Simulation summary

HSE06 on r²SCAN geometries predicts that a Ga atom (bonded to 4 O; 3.26 Å from the defect) at an O vacancy holding two H (charge +2; as one H on metal and a hydroxyl; the missing O was bonded to 2 Ga and 2 Zn; nearest metals Ga at 1.7 Å, Ga at 2.3 Å, Zn at 2.4 Å, Zn at 2.5 Å and Ga at 3.5 Å) in amorphous gallium-zinc oxide (2:1 Ga:Zn) (remark: such values missed their lab check; a learned potential made the glass) has a quadrupole coupling C_Q of ⁷¹Ga of -9.0 MHz. DFT-r2SCAN predicts that a Ga atom (bonded to 4 O at 1.81 to 1.91 Å) in amorphous gallium-zinc oxide (1:1 Ga:Zn) (quenched sample no. 5, free of defects) (remark: such values missed their lab check; a learned potential made the glass) has a quadrupole coupling C_Q of ⁷¹Ga of -17.3 MHz and a field-gradient asymmetry η of 0.84. LAK on r²SCAN geometries gives a Ga atom (with a share of the trapped electrons; neighbours O at 1.88, 1.97 and 1.99 Å; nearest metal Ga at 2.63 Å; 1.53 Å from the defect) at an O vacancy (charge 0; the missing O was bonded to 3 Ga; nearest metals Ga at 1.5 Å, Ga at 1.7 Å, Ga at 1.9 Å, Ga at 3.6 Å and Ga at 3.6 Å) in amorphous indium-gallium oxide (1:5 In:Ga) (remark: such values missed their lab check; a learned potential made the glass) a quadrupole coupling C_Q of ⁷¹Ga of -26.1 MHz and a field-gradient asymmetry η of 0.38. LAK on r²SCAN geometries gives a Ga atom (bonded to 4 O; 2.76 Å from the defect) at an O vacancy (charge +2; the missing O was bonded to 3 Ga; nearest metals Ga at 1.7 Å, Ga at 2.0 Å, Ga at 2.8 Å, Ga at 3.3 Å and Ga at 3.3 Å) in a-Ga2O3 (remark: such values missed their lab check; a learned potential made the glass; includes a lasting rearrangement of the glass) a quadrupole coupling C_Q of ⁷¹Ga of 22.6 MHz. DFT-r2SCAN predicts that a Ga atom (bonded to 5 O; 3.59 Å from the defect) at an O vacancy (charge 0; the missing O was bonded to 1 In, 2 Ga and 1 Zn; nearest metals In at 1.6 Å, Ga at 1.7 Å, Ga at 2.3 Å, Zn at 2.8 Å and Ga at 3.4 Å) in In-Ga-Zn oxide (amorphous, 2:3:1 metal atomic ratio) (remark: such values missed their lab check; a learned potential made the glass) has a quadrupole coupling C_Q of ⁷¹Ga of 12.3 MHz and a field-gradient asymmetry η of 0.79. HSE06 on r²SCAN geometries predicts that a Ga atom (bonded to 5 O; 2.31 Å from the defect) at interstitial H (charge +1; as a hydroxyl; nearest metals Ga at 2.3 Å, In at 2.4 Å, In at 2.6 Å, Ga at 2.7 Å and In at 2.9 Å) in amorphous indium-gallium oxide (1:2 In:Ga) (remark: such values missed their lab check; a learned potential made the glass) has a quadrupole coupling C_Q of ⁷¹Ga of -15.6 MHz. DFT-r2SCAN gives a Ga atom (bonded to 5 O; to 6 O without the defect; 3.80 Å from the defect) at an O vacancy (charge +2; the missing O was bonded to 1 In, 2 Ga and 1 Zn; nearest metals Zn at 2.4 Å, Ga at 2.5 Å, In at 2.8 Å, Ga at 2.9 Å and Ga at 3.5 Å) in amorphous In-Ga-Zn oxide (In:Ga:Zn = 3:2:1) (remark: such values missed their lab check; a learned potential made the glass) a quadrupole coupling C_Q of ⁷¹Ga of -19.0 MHz and a field-gradient asymmetry η of 0.65. DFT-r2SCAN predicts that a Ga atom (bonded to 5 O; 3.80 Å from the defect) at interstitial H (charge -1; as H on metal; nearest metals Ga at 1.7 Å, Ga at 1.8 Å, Ga at 2.8 Å, Ga at 3.0 Å and Ga at 3.6 Å) in amorphous Ga-Zn oxide (Ga:Zn = 5:1) (remark: such values missed their lab check; a learned potential made the glass; usually not the lowest form at this charge; includes a lasting rearrangement of the glass) has a quadrupole coupling C_Q of ⁷¹Ga of 17.8 MHz and a field-gradient asymmetry η of 0.81. DFT-r2SCAN gives a Ga atom (bonded to 4 O; 3.14 Å from the defect) at an O vacancy with one H 2.3 Å away (charge -1; as H on metal; the missing O was bonded to 2 In and 2 Zn; the metals nearest to the vacant site are Zn at 1.6 Å, In at 1.8 Å, Zn at 1.9 Å, In at 2.3 Å and Ga at 3.4 Å) in melt-quenched amorphous InGaZnO4 (quench rate 270 K/ps) (remark: such values missed their lab check; a learned potential made the glass; it may ionize in a larger cell; metals trap two of the electrons, and in HSE06 such forms are almost never as stable as charge +1) a quadrupole coupling C_Q of ⁷¹Ga of 20.2 MHz and a field-gradient asymmetry η of 0.74. DFT-r2SCAN predicts that a Ga atom (bonded to 5 O at 1.87 to 2.12 Å) in amorphous In-Ga oxide (In:Ga = 2:1) (defect-free, quenched sample 6) (remark: such values missed their lab check; a learned potential made the glass) has a quadrupole coupling C_Q of ⁷¹Ga of 25.0 MHz and a field-gradient asymmetry η of 0.79. DFT-r2SCAN predicts that a Ga atom (bonded to 4 O at 1.80 to 1.85 Å) in In-Ga-Zn oxide (amorphous, 1:2:1 metal atomic ratio) (quenched sample no. 5, free of defects) (remark: such values missed their lab check; a learned potential made the glass; the sign means little, as η is near 1) has a quadrupole coupling C_Q of ⁷¹Ga of 6.5 MHz and a field-gradient asymmetry η of 0.91. LAK on r²SCAN geometries gives a Ga atom (bonded to 4 O; 3.65 Å from the defect) at an O vacancy holding one H (charge +1; as H on metal; the missing O was bonded to 1 Ga and 2 Zn; nearest metals Ga at 1.8 Å, Zn at 1.9 Å, Zn at 2.6 Å, Zn at 3.4 Å and Ga at 3.4 Å) in amorphous gallium-zinc oxide (1:2 Ga:Zn) (remark: such values missed their lab check; a learned potential made the glass) a quadrupole coupling C_Q of ⁷¹Ga of 19.5 MHz. LAK on r²SCAN geometries gives a Ga atom (bonded to 4 O; 2.85 Å from the defect) at interstitial H (charge +1; as a hydroxyl; nearest metals Ga at 2.4 Å, In at 2.8 Å, Ga at 2.8 Å, Ga at 3.0 Å and In at 3.1 Å) in In-Ga-Zn oxide (amorphous, 1:4:1 metal atomic ratio) (remark: such values missed their lab check; a learned potential made the glass; the sign means little, as η is near 1) a quadrupole coupling C_Q of ⁷¹Ga of 9.1 MHz.